Simulation summary

compound	space group	case	functional	result
ZrTaAl	Imma	-	DFT-HSE06	average DOS within approximately ±0.2 eV of the Fermi level 0.742 states/eV per atom
LuHfN	P6̄m2	keeping the ScHfN lattice	DFT-r2SCAN	average DOS within approximately ±0.2 eV of the Fermi level 0.312 states/eV per atom
InAl₃N₂P₂	Cm	-	r2SCAN+SOC	average DOS within approximately ±0.2 eV of the Fermi level 0.028 states/eV per atom
Ti₄WIr₃	I4/mmm	-	DFT-HSE06	average DOS within approximately ±0.2 eV of the Fermi level 0.417 states/eV per atom
famatinite-type Cu₃AsSe₄	-	-	OFR2	average DOS within approximately ±0.2 eV of the Fermi level 0.327 states/eV per atom
Zr₂WAu	Fm3̄m	-	LDA (VWN)	average DOS within approximately ±0.2 eV of the Fermi level 0.782 states/eV per atom; Fermi-surface average of v_F 3.962 10⁵ m/s
damiaoite (PtIn₂)	-	+2.4% biaxial strain in (111), no Poisson relaxation	DFT-PBEsol	average DOS within approximately ±0.2 eV of the Fermi level 0.398 states/eV per atom; Fermi-surface average of v_F 10.88 10⁵ m/s; strain energy E_s 17.17 meV per atom; direction-averaged in-plane stress σ_ip (positive for tension) 4.959 GPa
RuCu₂Al	Pmmm	-	DFT (LDA)	average DOS within approximately ±0.2 eV of the Fermi level 0.345 states/eV per atom; Fermi-surface average of v_F 5.109 10⁵ m/s